Simulation summary

According to DFT (r2SCAN), the O-Sc pair (O_N–Sc_Al) in AlN (aluminium nitride) (charge -1) has an average Bader charge of 2 Al atoms 2.2 Å from the defect center of 2.40 e, an atoms-in-molecules (AIM) charge of one aluminum atom 2.4 Å from the defect's center of 1.35 e, an atoms-in-molecules (AIM) charge of one nitrogen atom 2.5 Å from the defect's center of -2.29 e, an atoms-in-molecules (AIM) charge of one aluminum atom 2.5 Å from the defect's center of 2.42 e, an average Bader charge of 2 N atoms 2.9 Å from the defect center of -2.27 e and an average Bader charge of 2 N atoms 3.1 Å from the defect center of -2.38 e.
According to r2SCAN on r2SCAN+rVV10 geometries, a surface Al atom (bonded to 6 Al, and to F of the adsorbate; 0.4 Å above the adsorbate-free surface's top heavy atom; one of 2 alike) beside reacted MoF6 (split into F4Mo (on Al) and 2 × F (on Al)) on clean Al(111) surface (coverage 0.91 per nm²) (remark: other products may be lower) has a ground-state QTAIM charge of Al of 0.78 e and a QTAIM charge of Al in the presence of the core hole, including the hole's charge of -0.31 e.